| Crystal | Case | Method | Remark | avg. Ti 2p ΔBE (initial state, vs. electrode-interior avg.) [eV] | Minimum initial-state Ti 2p core-level shift relative to the mean line inside the electrode [eV] | Maximum initial-state Ti 2p core-level shift relative to the mean line inside the electrode [eV] |
|---|---|---|---|---|---|---|
| amorphous Ta2O5 between TiN(001) electrodes with 5.2 more O per nm² | model's 25 Ti atoms bonded to five N and one O in the electrode in a stack | PBEsol on r2SCAN geometries | atoms' shifts narrowly missed their lab check; one small model of the interface | 0.52 | 0.33 | 0.72 |